1. LiAgPb2Te2F2 in P-4m2: r2SCAN energy of mixing from AgPbTeF and LiPbTeF in the P4/nmm structure -2.788 meV/atom